DFT results

ωB97X-D3(BJ) gives the product complex of the gas-phase protolysis Al(CH3CH(CH3)O)(CH3)2 + HBr → Al(CH3)2Br + CH3CH(CH3)OH (multiplicity = 1) a r(Al–O) of the scissile bond of 1.95 Å, an aluminum-oxygen bond order from Mayer analysis for the bond that the reaction breaks of 0.49, a r(H–Br) of the scissile bond of 3.62 Å, a hydrogen-bromine bond order from Mayer analysis for the bond that the reaction breaks of 0.00, an Al–Br separation for the bond created by the reaction of 2.33 Å and a MBO(Al–Br) for the bond formed during the reaction of 0.96.